First-principles data

At the PET-OMat-S (machine-learned potential) level, LiMg2Hf3Ir6 (Immm) shows a G_VRH of 80.75 GPa, a VRH-averaged elastic modulus E of 210.2 GPa, a Poisson's ratio νH in the Hill approximation of 0.301, a longitudinal acoustic velocity (polycrystalline average) of 4.331 km/s, an isotropic aggregate VS of 2.310 km/s and a ΘD (elastic) of 305.2 K.

At the PET-MAD-S 1.6 (machine-learned potential) level, AsIn6P2Sb3 (C2/m, No. 12) shows an isotropic aggregate VS of 1.917 km/s and a ΘD (elastic) of 219.3 K.

According to HSE06, Au2CuNiSn2 (Immm, No. 71) (P = 16 GPa) has a softest optical mode frequency at q = 0 (negative if unstable) of 55.70 cm⁻¹.

At the r2SCAN+D3(BJ) level, InNa2O4Y (P2/m, No. 10) (fixed Na2YBiO4 cell) shows a softest optical mode frequency at q = 0 (negative if unstable) of 97.57 cm⁻¹, a mean clamped-ion dielectric constant of 3.595 and an isotropically averaged refractive index n(λ → ∞) of 1.896.

According to HSE12, 3R-silver aluminate (P = 3 GPa) has a calculated min. direct gap of 4.559 eV.

At the WC level, B6Hf2Ti (P6/mmm, No. 191) shows a mean atomic volume of 9.4 Å³ per atom.

According to DD-RSH-CAM, CaHfO3 (calcium hafnate) (R-3, No. 148) has a calculated min. direct gap of 8.198 eV.

According to r2SCAN, As5B2Ga2In (R3m, No. 160) (P = 1.5 GPa) has a volume change of -1.789 %.

According to HSE06, Cs2HgNa2P2 (R-3m, No. 166) has a mean atomic volume of 36.5 Å³ per atom.

At the PBEsol level, V3Zn (P4/mmm, No. 123) shows a formation energy from the elements of -0.01 eV atom⁻¹.

According to LDA, cinnabar-type mercuric oxide (+2.4% strain applied along the [0001] axis) has a strain energy per atom of 1.256 meV atom⁻¹ and a longitudinal stress in uniaxial tension (+) or compression (−) of 1.207 GPa.

According to r2SCAN, Hg2S5Zn3 (R3m, No. 160) has a me* of 0.13 mₑ.